First-principles data

When Co(acac)3 adsorbed on α-cristobalite SiO2(101) with 4.9 single silanols per nm² (coverage 0.61 per nm², intact) is calculated with r2SCAN+rVV10 (remark: this method missed its lab check), the adsorption energy (negative if bound) is -1.44 eV.